Simulation summary

| crystal | space group | system | method | result |
|---|---|---|---|---|
| BaCoMnGe2 | Fdd2 | (010) surface, 5.3 Å film | PW91 | largest spin moment on one atom 3.512 μB |
| SnSiGeN₄ | P2₁/m, #11 | - | MACE-MPA-0+D3(BJ) (machine-learned potential) | shear modulus (Hill average) 54.90 GPa; Young's modulus (Hill average) 148.6 GPa; highest zone-centre vibration of the computed cell 858.4 cm⁻¹; energy of mixing from Si2GeN4 and Sn2GeN4 in the P21/m structure 20.81 meV/atom; Poisson's ratio (Hill average) 0.353; Vickers hardness (empirical estimate) 8.290 GPa |
| AgCrSeTe | R3m, #160 | (112̄0)-oriented surface, film 7.5 angstroms in thickness | LDA | largest spin moment on one atom 2.826 μB |
| MgCdSSe | P3m1, #156 | - | PBEsol | volume 25.3 Å³/atom |